Calculated properties

According to r²SCAN ΔSCF on r²SCAN+rVV10 geometries, a surface Ru atom (bonded to H, O and 9 Ru, and to C of the adsorbate; 1.0 Å below the adsorbate-free surface's top heavy atom) beside the adsorbed product of the step Pt(MeCp)Me3 → C9H15Pt* + H* (Pt(MeCp)Me3 dissociates at a C-H bond of the ring's methyl) on Ru(0001)-(2×2) with 0.25 ML of O in hcp sites (coverage 0.99 per nm²) (remark: its lab check passed, but had no case like this; the product may have lower forms) has an E_B(Ru 3d5/2) (E_F = 0, calibrated to one experimental line) of 280.11 eV, a ruthenium 3d5/2 core-electron binding energy shift (ΔCEBE) from the same level in the substrate of 0.12 eV, an initial-state contribution to the Ru 3d5/2 core-level shift relative to the substrate peak of 0.15 eV and a screening component of the substrate-referenced ruthenium 3d5/2 binding-energy shift of -0.03 eV.